First-principles data

compound	system	functional	remark	⁷¹Ga quadrupolar coupling constant C_Q [MHz]
amorphous InGaZnO4 with a low mass density of 4.75 g cm⁻³	Ga atom (bonded to 4 O at 1.83 to 1.88 Å), quenched structure 1, no defects	LAK on r²SCAN geometries	such values missed their lab check; a learned potential made the glass	-13.4